DFT results

formula  symmetry  functional  result
LaBr  P-3m1  vdW-DF-cx  theoretical bandgap energy 0.00 eV
BaMnO₂  No. 33  r²SCAN+U  density 5.13 g/cc
FeGaReO₆  No. 113  r²SCAN+rVV10  maximum local magnetic moment 3.72 μ_B; J_s 0.00 T; energy by which FM order is favored over the best competing order -115 meV per magnetic atom
In2HfWO8  P2  r²SCANh  theoretical lowest direct bandgap 4.18 eV; density 8.20 g/cc; energy above the convex hull of competing phases 2 meV/atom